Simulation summary

- KCoPO4·H2O (No. 7): r²SCAN+U maximum spin moment within an atomic sphere 2.61 μB, min E(other magnetic orders) − min E(altermagnetic orders) -0.7 meV per magnetic atom
- Ca2Pd6Sn (C2/m): r2SCAN ρλ product along the least favorable axis 27.1 ×10⁻¹⁶ Ω m²
- Pu3SrRb2O12 (No. 2): r2SCAN electron DOS effective mass 5.9 m₀, conduction-band effective DOS at 300 K 3.6e+20 cm^-3, separation between the lowest conduction band and the next one of the same spin 0.02 eV, opposite-spin CB edge relative to the overall CB minimum 0.05 eV, valence-band hole effective mass 16 m₀, hole DOS mass m_dh 9.3 m₀
- TiHgK2O4 (No. 5): r2SCAN ΔE(VB1–VB2) 0.51 eV
- Li4Ge9O20 (No. 5): r2SCAN heat of formation -1.90 eV per atom
- W2O11P2 (No. 62): r2SCAN elastic modulus c11 71.5 GPa, elastic modulus c12 11.9 GPa, elastic modulus c13 4.0 GPa, elastic modulus c22 284 GPa, elastic modulus c23 24.5 GPa, elastic modulus c33 81.7 GPa
- AlGa2Mn3 (No. 65): r2SCAN bulk modulus B_0 100 GPa
- LaRbTeSe (No. 160): r²SCAN+rVV10 electron DOS effective mass 1.6 m₀, conduction-band effective DOS at 300 K 5e+19 cm^-3, energy separation between the two lowest conduction bands 0.94 eV, valence-band hole effective mass 0.98 m₀, hole DOS mass m_dh 1.8 m₀, effective DOS N_v (T = 300 K) 6.2e+19 cm^-3